Formula; Space group; System; Functional; Remark; CBM depth below vacuum [eV]
ordered WS1.5Se0.5; Pc; two-dimensional crystal, thickness of 2 layers; revTPSS; doubtful; 3.54
HRhS2; Pmn21; two-dimensional crystal, 1-layer; TM; -; 4.65
AsSeCl; -; neutral missing chlorine atom (v_Cl) in a sheet, 36-atom host supercell; DFT (PBEsol); doubtful; 5.08
TaRuO4; I41md; (110) surface, 7.2 Å film; HSE06 hybrid DFT; doubtful; 6.05
Cs2SrMnBr6; P-3m1; (10-10) surface, 6.7 Å film; HISS; -; 1.38
HfZr2S6; -; tantalum-on-hafnium substitution (Ta_Hf) in a sheet, site fraction 1/4; HSE12s; -; 5.22
Ag2Se(010) surface; Pnma; t_film = 9.6 Å; HLE16; -; 5.33
YScCSe(11-20) surface; R3m; t_film = 7.1 Å; DFT (PBEsol); -; 2.82
Zn3Se2Te(100) surface; I-4m2; t_film = 6.1 Å; r2SCAN meta-GGA; -; 3.51
Rb3CrH6(110) surface; Fm-3m; t_film = 6.2 Å; r2SCAN meta-GGA; -; 0.97
CdGa2SnO6(001) surface; C2/c; t_film = 8.3 Å; DFT-LDA; -; 5.79
Li2SiO3(110) surface; Cmc21; t_film = 9.3 Å; DFT (PBEsol); -; 1.46
NaGeP; P63mc; (10-10) surface, 12.5 Å film; DFT-LDA; -; 3.77
GaTaO4; C2/m; (110) surface, 7.2 Å film; SCAN; -; 3.14
Na4UO5; I4/m; (001) surface, 6.9 Å film; DFT (PBEsol); -; 2.19
KLi2SbSe4(100) surface; I-42m; t_film = 10.5 Å; HSE12; -; 3.82
ordered Ga0.5Al0.5Bi(11-20) surface; R3m; t_film = 4.5 Å; N12; -; 3.33
CuTa2O6(001) surface; P-1; t_film = 17.8 Å; DFT (PBEsol); not the ground state; 4.37
HfSe2; R-3m; two-dimensional crystal, thickness of 4 layers; rVV10; -; 5.23
MgMoO4; C2/c; two-dimensional crystal, 1-layer; DFT-LDA; -; 4.83
CaSnO3; -; film, in (110) orientation,, ≈12-Å-thick layer with the outermost Ca substituted by Pb, indices in the ordered crystal's lattice basis; MS1; -; 3.56
ordered K0.6Na0.4I(100) surface; Immm; t_film = 9.5 Å; DFT-LDA; -; 2.59
KAuTe2(100) surface; P4/mbm; t_film = 16.1 Å; r2SCAN meta-GGA; -; 4.29
Ge4SSe2Te; Pm; two-dimensional crystal, thickness of 2 layers; r2SCAN+rVV10+SOC; doubtful; 3.54
PbAt2; R-3m; two-dimensional crystal, thickness of 2 layers; DFT-LDA; -; 4.32
ordered Si0.5Sn0.5(001) surface; P4322; 8.9 Å thick hydrogen-passivated film; vdW-DF-cx; -; 3.62
Bi2Se2Te(100) surface; Immm; t_film = 8.5 Å; r2SCAN meta-GGA; -; 4.09
Rb2TeBr6(101) surface; I4/m; t_film = 18.6 Å; rSCAN; -; 3.84
SrSn2Se3(010) surface; Pmc21; t_film = 11.0 Å; DFT (PBEsol); -; 3.68
TiS3; -; sheet; TASK; -; 4.72
SnHgS2(10-10) surface; P-3m1; t_film = 12.6 Å; r2SCAN meta-GGA; -; 5.14
InGaPSb(100) surface; Pmm2; t_film = 18.9 Å; sX-LDA; -; 4.27